Relaxed structures from a DFT study of atomic C adsorbed on Ru(0001) precovered with 3.9 C per nm²

They can include metastable forms and reference structures, such as a clean host or a free molecule. Learned potentials proposed many of the starting structures, and made any amorphous part.

A slab (C5Ru64), relaxed in rev-vdW-DF2 with the first 32 atoms held:
69
Lattice="10.8425 0 0 -5.4212 9.3898 0 0 0 20" pbc="T T F"
Ru 0 1.565 6
Ru 2.711 1.565 6
Ru 5.421 1.565 6
Ru 8.132 1.565 6
Ru -1.355 3.912 6
Ru 1.355 3.912 6
Ru 4.066 3.912 6
Ru 6.777 3.912 6
Ru -2.711 6.26 6
Ru 0 6.26 6
Ru 2.711 6.26 6
Ru 5.421 6.26 6
Ru -4.066 8.607 6
Ru -1.355 8.607 6
Ru 1.355 8.607 6
Ru 4.066 8.607 6
Ru 1.355 0.783 8.138
Ru 4.066 0.783 8.138
Ru 6.777 0.783 8.138
Ru 9.487 0.783 8.138
Ru 0 3.13 8.138
Ru 2.711 3.13 8.138
Ru 5.421 3.13 8.138
Ru 8.132 3.13 8.138
Ru -1.355 5.477 8.138
Ru 1.355 5.477 8.138
Ru 4.066 5.477 8.138
Ru 6.777 5.477 8.138
Ru -2.711 7.825 8.138
Ru 0 7.825 8.138
Ru 2.711 7.825 8.138
Ru 5.421 7.825 8.138
Ru -0.005 1.562 10.257
Ru 2.716 1.556 10.263
Ru 5.421 1.574 10.302
Ru 8.147 1.551 10.286
Ru -1.357 3.908 10.273
Ru 1.363 3.907 10.277
Ru 4.075 3.903 10.283
Ru 6.778 3.903 10.268
Ru 5.419 6.249 10.283
Ru -2.698 6.271 10.275
Ru -0.001 6.26 10.273
Ru 2.711 6.265 10.267
Ru -4.069 8.609 10.281
Ru -1.355 8.604 10.253
Ru 1.361 8.611 10.28
Ru 4.075 8.603 10.26
Ru 6.789 0.785 12.328
Ru -1.314 5.462 12.322
Ru 1.321 5.5 12.328
Ru 1.418 0.773 12.389
Ru 4.068 0.813 12.401
Ru 2.668 3.097 12.392
Ru 8.195 3.1 12.392
Ru 0.003 3.233 12.393
Ru 4.039 5.533 12.387
Ru 6.811 5.55 12.38
Ru -2.756 7.8 12.41
Ru 0.072 7.776 12.389
Ru 2.639 7.773 12.395
Ru 5.484 7.762 12.412
Ru 9.465 0.795 12.492
Ru 5.431 3.093 12.49
C -1.321 8.589 13.435
C 0.109 1.658 13.454
C 3.963 3.953 13.464
C 6.911 3.958 13.463
C 4.039 8.471 13.465

A slab (C5Ru64), relaxed in rev-vdW-DF2 with the first 32 atoms held:
69
Lattice="10.8425 0 0 -5.4212 9.3898 0 0 0 20" pbc="T T F"
Ru 0 1.565 6
Ru 2.711 1.565 6
Ru 5.421 1.565 6
Ru 8.132 1.565 6
Ru -1.355 3.912 6
Ru 1.355 3.912 6
Ru 4.066 3.912 6
Ru 6.777 3.912 6
Ru -2.711 6.26 6
Ru 0 6.26 6
Ru 2.711 6.26 6
Ru 5.421 6.26 6
Ru -4.066 8.607 6
Ru -1.355 8.607 6
Ru 1.355 8.607 6
Ru 4.066 8.607 6
Ru 1.355 0.783 8.138
Ru 4.066 0.783 8.138
Ru 6.777 0.783 8.138
Ru 9.487 0.783 8.138
Ru 0 3.13 8.138
Ru 2.711 3.13 8.138
Ru 5.421 3.13 8.138
Ru 8.132 3.13 8.138
Ru -1.355 5.477 8.138
Ru 1.355 5.477 8.138
Ru 4.066 5.477 8.138
Ru 6.777 5.477 8.138
Ru -2.711 7.825 8.138
Ru 0 7.825 8.138
Ru 2.711 7.825 8.138
Ru 5.421 7.825 8.138
Ru 0.009 1.574 10.277
Ru 2.719 1.565 10.255
Ru 5.409 1.575 10.268
Ru 8.135 1.551 10.281
Ru -1.354 3.917 10.266
Ru 1.363 3.918 10.269
Ru 4.073 3.905 10.273
Ru 6.789 3.912 10.275
Ru -2.697 6.25 10.261
Ru -0.01 6.251 10.281
Ru 2.712 6.272 10.288
Ru 5.409 6.26 10.259
Ru -4.061 8.598 10.279
Ru -1.342 8.612 10.264
Ru 1.363 8.595 10.266
Ru 4.068 8.599 10.283
Ru 5.458 3.152 12.346
Ru 4.057 5.431 12.338
Ru 1.397 5.462 12.337
Ru 1.333 0.772 12.387
Ru 4.102 0.772 12.39
Ru 9.506 0.835 12.39
Ru 6.739 0.866 12.388
Ru 0.06 3.103 12.386
Ru 8.061 3.07 12.404
Ru 2.716 3.231 12.395
Ru 6.67 5.441 12.39
Ru -0.047 7.802 12.396
Ru 5.475 7.792 12.387
Ru -2.703 7.867 12.385
Ru -1.327 5.483 12.492
Ru 2.709 7.774 12.49
C 2.721 1.596 13.427
C -1.333 3.767 13.461
C -2.827 6.317 13.45
C 4.184 8.642 13.46
C 1.246 8.658 13.46

A slab (C5Ru64), relaxed in rev-vdW-DF2 with the first 32 atoms held:
69
Lattice="10.8425 0 0 -5.4212 9.3898 0 0 0 20" pbc="T T F"
Ru 0 1.565 6
Ru 2.711 1.565 6
Ru 5.421 1.565 6
Ru 8.132 1.565 6
Ru -1.355 3.912 6
Ru 1.355 3.912 6
Ru 4.066 3.912 6
Ru 6.777 3.912 6
Ru -2.711 6.26 6
Ru 0 6.26 6
Ru 2.711 6.26 6
Ru 5.421 6.26 6
Ru -4.066 8.607 6
Ru -1.355 8.607 6
Ru 1.355 8.607 6
Ru 4.066 8.607 6
Ru 1.355 0.783 8.138
Ru 4.066 0.783 8.138
Ru 6.777 0.783 8.138
Ru 9.487 0.783 8.138
Ru 0 3.13 8.138
Ru 2.711 3.13 8.138
Ru 5.421 3.13 8.138
Ru 8.132 3.13 8.138
Ru -1.355 5.477 8.138
Ru 1.355 5.477 8.138
Ru 4.066 5.477 8.138
Ru 6.777 5.477 8.138
Ru -2.711 7.825 8.138
Ru 0 7.825 8.138
Ru 2.711 7.825 8.138
Ru 5.421 7.825 8.138
Ru -0.005 1.562 10.282
Ru 2.718 1.566 10.282
Ru 5.418 1.571 10.266
Ru 8.141 1.565 10.279
Ru -1.354 3.908 10.255
Ru 1.356 3.917 10.281
Ru 4.069 3.906 10.25
Ru 6.778 3.923 10.273
Ru -2.693 6.253 10.291
Ru -0.005 6.264 10.284
Ru 2.723 6.262 10.262
Ru 5.424 6.254 10.281
Ru -4.068 8.608 10.28
Ru -1.344 8.599 10.262
Ru 1.349 8.6 10.29
Ru 4.071 8.601 10.263
Ru 1.362 0.824 12.322
Ru 6.776 0.823 12.318
Ru 6.785 5.518 12.343
Ru 9.484 0.829 12.389
Ru 4.061 0.855 12.388
Ru 0.065 3.058 12.398
Ru 2.656 3.094 12.416
Ru 5.486 3.089 12.4
Ru 8.056 3.076 12.393
Ru 1.428 5.467 12.387
Ru 4.077 5.519 12.395
Ru -2.792 7.793 12.397
Ru 2.688 7.808 12.393
Ru 5.489 7.776 12.396
Ru -1.391 5.464 12.493
Ru 0.021 7.869 12.481
C 4.085 3.905 13.432
C 4.089 8.605 13.429
C -1.372 3.749 13.461
C 0.129 6.235 13.492
C -1.474 8.702 13.459

A slab (C5Ru64), relaxed in rev-vdW-DF2 with the first 32 atoms held:
69
Lattice="10.8425 0 0 -5.4212 9.3898 0 0 0 20" pbc="T T F"
Ru 0 1.565 6
Ru 2.711 1.565 6
Ru 5.421 1.565 6
Ru 8.132 1.565 6
Ru -1.355 3.912 6
Ru 1.355 3.912 6
Ru 4.066 3.912 6
Ru 6.777 3.912 6
Ru -2.711 6.26 6
Ru 0 6.26 6
Ru 2.711 6.26 6
Ru 5.421 6.26 6
Ru -4.066 8.607 6
Ru -1.355 8.607 6
Ru 1.355 8.607 6
Ru 4.066 8.607 6
Ru 1.355 0.783 8.138
Ru 4.066 0.783 8.138
Ru 6.777 0.783 8.138
Ru 9.487 0.783 8.138
Ru 0 3.13 8.138
Ru 2.711 3.13 8.138
Ru 5.421 3.13 8.138
Ru 8.132 3.13 8.138
Ru -1.355 5.477 8.138
Ru 1.355 5.477 8.138
Ru 4.066 5.477 8.138
Ru 6.777 5.477 8.138
Ru -2.711 7.825 8.138
Ru 0 7.825 8.138
Ru 2.711 7.825 8.138
Ru 5.421 7.825 8.138
Ru 1.363 3.901 10.25
Ru -0.001 1.568 10.268
Ru 2.709 1.567 10.276
Ru 5.428 1.567 10.287
Ru 8.127 1.564 10.287
Ru -1.346 3.912 10.285
Ru 4.064 3.915 10.285
Ru 6.784 3.915 10.254
Ru -0.001 6.244 10.271
Ru 2.711 6.25 10.27
Ru -2.717 6.27 10.295
Ru 5.425 6.266 10.296
Ru -4.059 8.593 10.291
Ru -1.356 8.597 10.261
Ru 1.361 8.615 10.287
Ru 4.079 8.6 10.261
Ru 6.775 0.79 12.324
Ru -1.356 5.476 12.323
Ru 4.064 5.48 12.321
Ru 1.351 0.852 12.381
Ru 4.088 0.867 12.389
Ru 9.465 0.866 12.389
Ru -0.055 3.103 12.416
Ru 2.774 3.099 12.423
Ru 5.363 3.108 12.388
Ru 8.197 3.103 12.39
Ru 1.358 5.532 12.392
Ru 6.774 5.519 12.404
Ru 0.083 7.777 12.381
Ru 2.635 7.781 12.38
Ru -2.672 7.788 12.495
Ru 5.392 7.786 12.499
C 1.36 3.92 13.444
C 6.781 3.9 13.431
C -4.058 8.681 13.482
C -1.169 8.678 13.463
C 3.897 8.674 13.464

A slab (C5Ru64), relaxed in rev-vdW-DF2 with the first 32 atoms held:
69
Lattice="10.8425 0 0 -5.4212 9.3898 0 0 0 20" pbc="T T F"
Ru 0 1.565 6
Ru 2.711 1.565 6
Ru 5.421 1.565 6
Ru 8.132 1.565 6
Ru -1.355 3.912 6
Ru 1.355 3.912 6
Ru 4.066 3.912 6
Ru 6.777 3.912 6
Ru -2.711 6.26 6
Ru 0 6.26 6
Ru 2.711 6.26 6
Ru 5.421 6.26 6
Ru -4.066 8.607 6
Ru -1.355 8.607 6
Ru 1.355 8.607 6
Ru 4.066 8.607 6
Ru 1.355 0.783 8.138
Ru 4.066 0.783 8.138
Ru 6.777 0.783 8.138
Ru 9.487 0.783 8.138
Ru 0 3.13 8.138
Ru 2.711 3.13 8.138
Ru 5.421 3.13 8.138
Ru 8.132 3.13 8.138
Ru -1.355 5.477 8.138
Ru 1.355 5.477 8.138
Ru 4.066 5.477 8.138
Ru 6.777 5.477 8.138
Ru -2.711 7.825 8.138
Ru 0 7.825 8.138
Ru 2.711 7.825 8.138
Ru 5.421 7.825 8.138
Ru 1.355 3.91 10.245
Ru 4.066 8.605 10.25
Ru 0.005 1.557 10.281
Ru 2.725 1.573 10.262
Ru 5.421 1.561 10.261
Ru 8.131 1.562 10.28
Ru -1.344 3.912 10.281
Ru 4.067 3.916 10.279
Ru 6.777 3.907 10.28
Ru -2.71 6.262 10.26
Ru 0.009 6.254 10.264
Ru 2.719 6.251 10.275
Ru 5.43 6.276 10.296
Ru -4.057 8.596 10.285
Ru -1.365 8.601 10.289
Ru 1.367 8.609 10.278
Ru 8.174 3.11 12.323
Ru 4.111 5.453 12.345
Ru 0.039 7.796 12.32
Ru 1.384 0.843 12.389
Ru 4.04 0.772 12.397
Ru 6.82 0.756 12.387
Ru 9.457 0.867 12.397
Ru -0.056 3.098 12.414
Ru 2.756 3.114 12.391
Ru 5.414 3.206 12.395
Ru -1.288 5.43 12.387
Ru 6.709 5.42 12.4
Ru 1.354 5.545 12.401
Ru 2.626 7.783 12.395
Ru -2.658 7.816 12.481
Ru 5.394 7.801 12.494
C 5.438 1.577 13.432
C 1.367 3.917 13.434
C -2.677 6.094 13.46
C -4.015 8.715 13.492
C 3.92 8.662 13.463

A slab (C4Ru64), relaxed in rev-vdW-DF2 with the first 32 atoms held:
68
Lattice="10.8425 0 0 -5.4212 9.3898 0 0 0 20" pbc="T T F"
Ru 0 1.565 6
Ru 2.711 1.565 6
Ru 5.421 1.565 6
Ru 8.132 1.565 6
Ru -1.355 3.912 6
Ru 1.355 3.912 6
Ru 4.066 3.912 6
Ru 6.777 3.912 6
Ru -2.711 6.26 6
Ru 0 6.26 6
Ru 2.711 6.26 6
Ru 5.421 6.26 6
Ru -4.066 8.607 6
Ru -1.355 8.607 6
Ru 1.355 8.607 6
Ru 4.066 8.607 6
Ru 1.355 0.783 8.138
Ru 4.066 0.783 8.138
Ru 6.777 0.783 8.138
Ru 9.487 0.783 8.138
Ru 0 3.13 8.138
Ru 2.711 3.13 8.138
Ru 5.421 3.13 8.138
Ru 8.132 3.13 8.138
Ru -1.355 5.477 8.138
Ru 1.355 5.477 8.138
Ru 4.066 5.477 8.138
Ru 6.777 5.477 8.138
Ru -2.711 7.825 8.138
Ru 0 7.825 8.138
Ru 2.711 7.825 8.138
Ru 5.421 7.825 8.138
Ru 2.716 1.565 10.243
Ru 1.358 8.6 10.25
Ru 0.011 1.565 10.286
Ru 5.418 1.567 10.274
Ru 8.132 1.554 10.28
Ru -1.35 3.92 10.269
Ru 1.365 3.91 10.271
Ru 4.077 3.908 10.271
Ru 6.785 3.915 10.281
Ru -2.696 6.251 10.271
Ru -0.013 6.26 10.296
Ru 2.717 6.257 10.275
Ru 5.413 6.264 10.264
Ru -4.057 8.599 10.277
Ru -1.347 8.613 10.268
Ru 4.066 8.605 10.284
Ru 9.527 0.755 12.327
Ru 1.396 5.457 12.329
Ru 4.063 5.468 12.342
Ru 5.387 7.845 12.337
Ru 1.282 0.731 12.397
Ru 4.1 0.768 12.397
Ru 6.766 0.849 12.395
Ru 0.066 3.089 12.387
Ru 5.463 3.141 12.352
Ru 8.063 3.061 12.387
Ru 2.72 3.227 12.4
Ru 6.666 5.447 12.391
Ru -0.024 7.812 12.403
Ru 2.8 7.763 12.391
Ru -2.705 7.873 12.393
Ru -1.328 5.482 12.492
C 2.695 1.582 13.409
C -1.334 3.762 13.447
C -2.823 6.318 13.448
C 1.397 8.6 13.415
